{"formula": "AlGaO3", "sg": "R3c, rhombohedral", "xc": "PBEsol", "electron effective mass m* [m0]": 0.33}
{"formula": "YTaO4 (yttrium tantalate)", "sg": "P21, monoclinic", "case": "-2% biaxial strain parallel to (001)", "xc": "PBEsol", "electron effective mass m* [m0]": 1.55}
{"formula": "Mg6S5Se", "sg": "P3m1, trigonal", "case": "-2% biaxial strain parallel to (10-10)", "xc": "PBEsol", "electron effective mass m* [m0]": 0.24}
{"formula": "ottemannite tin sesquisulfide", "case": "+2% biaxial strain parallel to (010)", "xc": "LDA", "remark": "doubtful", "electron effective mass m* [m0]": 0.83}
{"formula": "W2MoS5Se", "sg": "Cm", "case": "+2% uniaxial strain along [010]", "xc": "PBE+D3(BJ)", "remark": "doubtful", "electron effective mass m* [m0]": 0.61}
{"formula": "ordered Ga0.75Al0.25P0.25As0.75", "sg": "Amm2, orthorhombic", "case": "-0.8% uniaxial strain parallel to [010]", "xc": "GLLB-SC", "electron effective mass m* [m0]": 0.08}
{"formula": "ordered Cd0.5Mg0.5Te", "sg": "P3m1, trigonal", "xc": "GLLB-SC", "electron effective mass m* [m0]": 0.14}
{"formula": "cubic cesium tin tribromide", "sg": "Pm-3m, cubic", "xc": "r²SCAN", "electron effective mass m* [m0]": 0.13}
{"formula": "SrZnAsI", "sg": "Pmm2", "xc": "PBEsol", "electron effective mass m* [m0]": 0.20}
{"formula": "CaBrCl (calcium bromide chloride)", "sg": "P2/m, monoclinic", "case": "+1.2% biaxial strain parallel to (001)", "xc": "rSCAN", "electron effective mass m* [m0]": 0.62}
{"formula": "InB7N8", "sg": "Cmm2, orthorhombic", "case": "at 2 gigapascals", "xc": "GFN1-xTB (tight binding)", "electron effective mass m* [m0]": 1.18}
{"formula": "Ga2AlAs3", "sg": "P3m1, trigonal", "xc": "PBE", "electron effective mass m* [m0]": 0.04}
{"formula": "PtSe2 (platinum diselenide)", "case": "2D form", "xc": "revPBE", "electron effective mass m* [m0]": 0.34}
{"formula": "Ba2Hf2N3F3", "sg": "P-4m2, tetragonal", "xc": "PBEsol", "electron effective mass m* [m0]": 0.49}
{"formula": "LuSbO3", "sg": "R-3, rhombohedral", "xc": "LDA (VWN)", "electron effective mass m* [m0]": 0.66}
{"formula": "NiHfO3", "sg": "R3c, rhombohedral", "xc": "PBEsol", "remark": "doubtful", "electron effective mass m* [m0]": 4.73}
{"formula": "CsCu2F3", "sg": "Cmcm, orthorhombic", "xc": "revTPSS", "electron effective mass m* [m0]": 1.47}
{"formula": "Ba3ZrTi2O9", "sg": "Pmm2, orthorhombic", "case": "+3.6% biaxial strain parallel to (001)", "xc": "PBE", "electron effective mass m* [m0]": 0.82}
{"formula": "SnPtS4", "sg": "P-3m1, trigonal", "xc": "PBE+D3(BJ)", "electron effective mass m* [m0]": 0.41}
{"formula": "layered Li2MnO3", "sg": "C2/m, monoclinic", "case": "+0.8% uniaxial strain parallel to [010]", "xc": "LDA", "remark": "doubtful", "electron effective mass m* [m0]": 3.48}
{"formula": "Sr2TiSnO6", "sg": "Fm-3m, cubic", "case": "in the Ba2TiSnO6 lattice", "xc": "PBEsol", "electron effective mass m* [m0]": 0.47}
{"formula": "vacancy-ordered double perovskite Rb2SnBr6", "sg": "Fm-3m", "case": "-0.5% biaxial strain in the (110) plane", "xc": "GLLB-SC", "electron effective mass m* [m0]": 0.46}
{"formula": "ordered Ca0.5Sr0.5HfO3", "sg": "P4/mmm, tetragonal", "xc": "r²SCAN", "electron effective mass m* [m0]": 0.50}
{"formula": "HgGa2S4 (mercury thiogallate)", "sg": "P-42m, tetragonal", "xc": "LDA", "electron effective mass m* [m0]": 0.16}